Calculated properties

Within ωB97M-V//ωB97X-D3(BJ), gaseous Cr(CO)4(NMe3) (name: tetracarbonyl(trimethylamine)chromium) is found to have a Cr 3d weight in the hole orbital created by vertical ionization of 68 %, an O 2p weight in the hole orbital created by vertical ionization of 16 %, a C 2p weight in the hole orbital created by vertical ionization of 12 % and a root-mean-square orbital radius r_rms of the electron removed by vertical ionization of 1.6 Å.